Computed values

When the (W(Hf) + Si(Hf)) complex in monoclinic HfO2 (-2 charge state, S = 1, near-C1 symmetry) is calculated with r2SCAN on HSE06 geometries (remark: may be spin-contaminated), the net spin on all the Hf atoms is 0.07 electrons, the net spin on all the O atoms is 0.31 electrons, the net spin on all the Si atoms is -0.59 electrons and the net spin on all the W atoms is 2.21 electrons. We ran DD-PBE0 on HSE06 geometries on the (Si(Hf) + Si(Hf)) complex in hafnon (HfSiO4) (spin-1/2 center with charge -1 and roughly C1 symmetry) (remark: this charge is never the stable one) and found that its net spin on all the Hf atoms is 0.00 electrons, its net spin on all the O atoms is 0.37 electrons and its net spin on all the Si atoms is 0.63 electrons. We ran PBEsol on HSE06 geometries on the (Mg(Si) + Hf(Si)) complex in α-quartz SiO2 (P3_221, trigonal) (spin-1/2 center with charge -1 and roughly C1 symmetry) (remark: HSE06, which gave the structure, may spread the hole too far) and found that its net spin on all the Hf atoms is 0.00 electrons, its net spin on all the Mg atoms is -0.01 electrons, its net spin on all the O atoms is 1.00 electrons and its net spin on all the Si atoms is 0.01 electrons. When a Rh(Hf) center in ordered Hf0.5Zr0.5O2 (Pc, monoclinic) (polar orthorhombic, Hf–Zr ordered on alternate (001) planes, defect charge +1, spin 1, roughly C1-symmetric) is calculated with DD-PBE0 on HSE06 geometries, the net spin on all the Hf atoms is 0.00 electrons, the net spin on all the O atoms is 0.91 electrons, the net spin on all the Rh atoms is 1.08 electrons and the net spin on all the Zr atoms is 0.01 electrons. We ran r2SCAN on HSE06 geometries on the (V(In) + Hf(In)) complex in bixbyite In2O3 (charge state -1, total spin 1/2, In sites with CN = 6 (avg. In–O 2.18 Å) and CN = 6 (avg. 2.19 Å), point group ≈ C1) (remark: this charge is never the stable one) and found that its net spin on all the Hf atoms is 0.00 electrons, its net spin on all the In atoms is -0.02 electrons and its net spin on all the O atoms is 1.02 electrons.